r2SCAN predicts that In4Ta3NbO16 (space group #5) (remark: doubtful) has an electron effective mass m* of 5.12 mₑ.
r2SCAN gives the (11-20) epsilon′-FeH surface (6.5 Å thick film) a magnetic moment per atom of 1.33 μ_B/atom.
r²SCAN+rVV10 predicts that a Zr substitutional on Ti (ZrTi) in NiCr2TiO6 (space group #146) (1 out of 4) has a ΔE_sub of -0.34 eV.
PBEsol gives the (10-11) surface of PdNi2Sn4 (space group R-3m) (10.6 Å film) a calculated energy band gap of 0.00 eV.
PBEsol gives a Ta substitutional on Al (TaAl) in MnAl (space group #221) (1 out of 16) (remark: doubtful) a total spin moment m_s of the cell of 27.59 μB.
rVV10 gives a neutral Se-on-Te antisite defect (SeTe) (site 4 of 4) in In3Ga5Te4Se4 (space group #6) (supercell size: 32 atoms) a calculated occupied-unoccupied gap of 0.065 eV.
PBEsol predicts that WMo5C3 (space group #8) has a DOS near E_F (about ±0.4 eV) of 0.517 states/eV per atom.
PBEsol predicts that a neutral As-on-Ga antisite defect (AsGa) (next to 1 As and 3 Sb) in InGa4As2Sb3 (space group #8) (30-atom supercell, referenced to the pure elements) has an E_form of 1.53 eV.